First-principles data

Task: estimate the harmonic transition-state theory on r2SCAN+rVV10//rev-vdW-DF2 result for BH3* dissociation to BH2* + H* on Br/Mo(110) with 6.2 Br atoms/nm² (slab cell with a surface area of 1.12 nm²) (remark: the same calculation in rev-vdW-DF2 missed its lab check on clean surfaces' barriers; any barrier to entering the layer is left out).
Answer: log10 γ (reaction probability per gas-phase collision with the surface, no blocking by the layer, 300 °C) 0.0